Computed values

Q: What does DD-RSH-CAM give for substitutional C on the Ga site (C_Ga) in luzonite Ga3AlAs4 (alloy with an ordered atomic arrangement) (remark: this method missed its lab check on levels)?
A: The emission width at 300 K (hole capture at charge 0) is 0.23 eV.

Task: estimate the DD-RSH-CAM result for W on Al's site in InAl3P4 in P-43m (an ordered alloy).
Answer: emission width at 300 K (hole capture at charge 0) 0.26 eV

Task: estimate the HSE06 result for the W interstitial (W_i) in MgZn7Se8 in F-43m (alloy with an ordered atomic arrangement) (remark: a lower state may be missing; this method missed its lab check on levels).
Answer: emission width at 300 K (electron capture at charge +3) 0.30 eV